{"compound": "WSTe", "space_group": "No. 160", "system": "R3m chemical order, 55% hetero-pairs", "method": "MACE-MPA-0+D3(BJ) (machine-learned potential)", "ΔE relative to the R3m ordered structure (40% unlike pairs) [meV atom⁻¹]": 16.57}
{"compound": "ordered Mg0.4Cd0.2Zn0.4O", "space_group": "No. 160", "system": "R3m chemical order, 30% hetero-pairs", "method": "PBEsol+D3", "remark": "doubtful: it includes the strain energy of another functional's geometry", "ΔE relative to the R3m ordered structure (40% unlike pairs) [meV atom⁻¹]": -1.554}